Computed values

Task: estimate the HSE06 result for NaHf2N3 (space group I4/mmm).
Answer: theoretical E_gap 2.8 eV

Q: What does r2SCAN give for TlBa2PbO6 (space group R-3, rhombohedral)?
A: The theoretical E_gap is 0.0 eV.

Q: What does HSE06 give for Te6O11Cl2 (space group P21, monoclinic)?
A: The theoretical E_gap is 4.1 eV.

Q: What does HSE06 give for NdBiO4 (space group C2/c, monoclinic) (remark: 4f levels left out)?
A: The theoretical E_gap is 2.3 eV.

Q: What does HSE06 give for Pb(OH)2 (space group C2/c, monoclinic)?
A: The theoretical E_gap is 3.8 eV.

Q: What does r2SCAN give for PaRe2 (space group Fd-3m, cubic)?
A: The theoretical E_gap is 0.0 eV.

Task: estimate the HSE06 result for LiCdO (space group P-3m1).
Answer: theoretical E_gap 0.0 eV

Task: estimate the r2SCAN result for SnP (space group P-3, trigonal).
Answer: theoretical E_gap 0.0 eV